DFT results

crystal, symmetry, system, functional, result
zinc tin nitride (ZnSnN2), F-43m, -, DFT (PBE), density 6.247 g/cm³; mean distance to the nearest neighbour 2.062 Å; lattice constant a 9.662 Å
SnZrSSe3, P3m1, -, PBE0, theoretical smallest direct gap 2.311 eV
niobium(III) nitride (NbN), P6_3mc, at 6 GPa, DFT (PBE), density of states within about 0.2 eV of the Fermi level 0.299 states/eV per atom; mean Fermi velocity 3.300 10⁵ m/s
potassium lead copper chloride (K2PbCuCl6), Fm-3m, at 0.5 GPa, PBE+D3(BJ), theoretical band gap 0.00 eV